Computed values

[G0W0@ωB97X-D3(BJ)//ωB97X-D3(BJ)] gaseous BMe2(NCO), name: (isocyanato)dimethylborane: E_B of occupied level 1 (numbered from the HOMO, degenerate levels grouped) = 10.7 eV, E_B of occupied level 2 (numbered from the HOMO, degenerate levels grouped) = 11.6 eV, E_B of occupied level 3 (numbered from the HOMO, degenerate levels grouped) = 12.6 eV, E_B of occupied level 4 (numbered from the HOMO, degenerate levels grouped) = 13.5 eV, E_B of occupied level 5 (numbered from the HOMO, degenerate levels grouped) = 14.0 eV, E_B of occupied level 6 (numbered from the HOMO, degenerate levels grouped) = 14.3 eV
[G0W0@ωB97X-D3(BJ)//ωB97X-D3(BJ)] gaseous SnFI, name: fluoroiodotin: E_B of occupied level 1 (numbered from the HOMO, degenerate levels grouped) = 9.7 eV
[G0W0@ωB97X-D3(BJ)//ωB97X-D3(BJ)] gaseous IrI(CO)3, name: tricarbonyliodoiridium (remark: not checked against measurements): E_B of occupied level 1 (numbered from the HOMO, degenerate levels grouped) = 8.8 eV, E_B of occupied level 2 (numbered from the HOMO, degenerate levels grouped) = 9.0 eV, E_B of occupied level 3 (numbered from the HOMO, degenerate levels grouped) = 9.0 eV, E_B of occupied level 4 (numbered from the HOMO, degenerate levels grouped) = 10.3 eV, E_B of occupied level 5 (numbered from the HOMO, degenerate levels grouped) = 10.5 eV, E_B of occupied level 6 (numbered from the HOMO, degenerate levels grouped) = 10.7 eV
[G0W0@ωB97X-D3(BJ)//ωB97X-D3(BJ)] gaseous Sn(dmamp), name: (1-dimethylamino-2-methyl-2-propoxo)tin (remark: not checked against measurements): E_B of occupied level 1 (numbered from the HOMO, degenerate levels grouped) = 5.6 eV, E_B of occupied level 2 (numbered from the HOMO, degenerate levels grouped) = 8.7 eV, E_B of occupied level 3 (numbered from the HOMO, degenerate levels grouped) = 9.1 eV, E_B of occupied level 4 (numbered from the HOMO, degenerate levels grouped) = 9.2 eV, E_B of occupied level 5 (numbered from the HOMO, degenerate levels grouped) = 9.5 eV, E_B of occupied level 6 (numbered from the HOMO, degenerate levels grouped) = 10.0 eV
[G0W0@ωB97X-D3(BJ)//ωB97X-D3(BJ)] gaseous Se(SiMe3), name: (trimethylsilyl)selenium (remark: not checked against measurements): E_B of occupied level 1 (numbered from the HOMO, degenerate levels grouped) = 8.7 eV, E_B of occupied level 2 (numbered from the HOMO, degenerate levels grouped) = 9.1 eV, E_B of occupied level 3 (numbered from the HOMO, degenerate levels grouped) = 10.1 eV, E_B of occupied level 4 (numbered from the HOMO, degenerate levels grouped) = 10.4 eV, E_B of occupied level 5 (numbered from the HOMO, degenerate levels grouped) = 10.7 eV, E_B of occupied level 6 (numbered from the HOMO, degenerate levels grouped) = 11.4 eV
[G0W0@ωB97X-D3(BJ)//ωB97X-D3(BJ)] gaseous V(iPr)Cl3, name: trichloro(isopropyl)vanadium (remark: not checked against measurements): E_B of occupied level 1 (numbered from the HOMO, degenerate levels grouped) = 9.2 eV, E_B of occupied level 2 (numbered from the HOMO, degenerate levels grouped) = 10.1 eV, E_B of occupied level 3 (numbered from the HOMO, degenerate levels grouped) = 10.2 eV, E_B of occupied level 4 (numbered from the HOMO, degenerate levels grouped) = 11.4 eV, E_B of occupied level 5 (numbered from the HOMO, degenerate levels grouped) = 11.9 eV, E_B of occupied level 6 (numbered from the HOMO, degenerate levels grouped) = 11.9 eV
[G0W0@ωB97X-D3(BJ)//ωB97X-D3(BJ)] gaseous MeCp, name: methylcyclopentadienyl radical (remark: not checked against measurements): E_B of occupied level 1 (numbered from the HOMO, degenerate levels grouped) = 8.3 eV, E_B of occupied level 2 (numbered from the HOMO, degenerate levels grouped) = 8.4 eV, E_B of occupied level 3 (numbered from the HOMO, degenerate levels grouped) = 11.8 eV, E_B of occupied level 4 (numbered from the HOMO, degenerate levels grouped) = 12.5 eV, E_B of occupied level 5 (numbered from the HOMO, degenerate levels grouped) = 12.7 eV, E_B of occupied level 6 (numbered from the HOMO, degenerate levels grouped) = 12.9 eV
[G0W0@ωB97X-D3(BJ)//ωB97X-D3(BJ)] gaseous ScCl2(NiPr2), name: dichloro(diisopropylamido)scandium (remark: not checked against measurements): E_B of occupied level 1 (numbered from the HOMO, degenerate levels grouped) = 8.6 eV, E_B of occupied level 2 (numbered from the HOMO, degenerate levels grouped) = 10.7 eV, E_B of occupied level 3 (numbered from the HOMO, degenerate levels grouped) = 11.1 eV, E_B of occupied level 4 (numbered from the HOMO, degenerate levels grouped) = 11.3 eV, E_B of occupied level 5 (numbered from the HOMO, degenerate levels grouped) = 11.7 eV, E_B of occupied level 6 (numbered from the HOMO, degenerate levels grouped) = 12.2 eV
[G0W0@ωB97X-D3(BJ)//ωB97X-D3(BJ)] gaseous CrF, name: chromium monofluoride (remark: not checked against measurements): E_B of occupied level 1 (numbered from the HOMO, degenerate levels grouped) = 8.0 eV, E_B of occupied level 2 (numbered from the HOMO, degenerate levels grouped) = 9.3 eV, E_B of occupied level 3 (numbered from the HOMO, degenerate levels grouped) = 9.6 eV, E_B of occupied level 4 (numbered from the HOMO, degenerate levels grouped) = 12.7 eV, E_B of occupied level 5 (numbered from the HOMO, degenerate levels grouped) = 13.3 eV, E_B of occupied level 6 (numbered from the HOMO, degenerate levels grouped) = 13.5 eV
[G0W0@ωB97X-D3(BJ)//ωB97X-D3(BJ)] gaseous TeBr(NH2), name: amidobromotellurium: E_B of occupied level 1 (numbered from the HOMO, degenerate levels grouped) = 8.3 eV
[G0W0@ωB97X-D3(BJ)//ωB97X-D3(BJ)] gaseous SbH2(OMe), name: dihydrido(methoxo)antimony: E_B of occupied level 1 (numbered from the HOMO, degenerate levels grouped) = 10.0 eV
[G0W0@ωB97X-D3(BJ)//ωB97X-D3(BJ)] gaseous HfMeCl2, name: dichloro(methyl)hafnium (remark: not checked against measurements): E_B of occupied level 1 (numbered from the HOMO, degenerate levels grouped) = 7.6 eV, E_B of occupied level 2 (numbered from the HOMO, degenerate levels grouped) = 10.5 eV, E_B of occupied level 3 (numbered from the HOMO, degenerate levels grouped) = 12.1 eV, E_B of occupied level 4 (numbered from the HOMO, degenerate levels grouped) = 12.3 eV, E_B of occupied level 5 (numbered from the HOMO, degenerate levels grouped) = 12.8 eV, E_B of occupied level 6 (numbered from the HOMO, degenerate levels grouped) = 13.6 eV